PET-OMAD-S (machine-learned potential) gives ordered SnSe$_{0.25}$S$_{0.75}$ (#1) (remark: doubtful: it includes the strain energy of another functional's geometry) a formation energy of -0.5 eV/atom.
r2SCAN gives Pb substituting for Ag in Ag2HgSnSe2Te2 (C2) (1 in 8) a lattice constant a of 14.15 Å, a lattice constant b of 6.361 Å, a lattice constant c of 6.223 Å, a mean distance from the doped site to its 4 nearest neighbours of 3.033 Å and a change in volume per atom of 2.356 %.
vdW-DF gives the (110) surface plane of Mg$_{2}$ScZn (#99) (17.8 Å thin film) a work function of 2.9 eV.
PBEsol gives a film, in (11$\bar{2}$0) orientation, of NbRuCo (thickness ~8 Å, Al replacing the outermost Co atoms) a density of states within about 0.2 eV of the Fermi level of 0.726 states/eV per atom.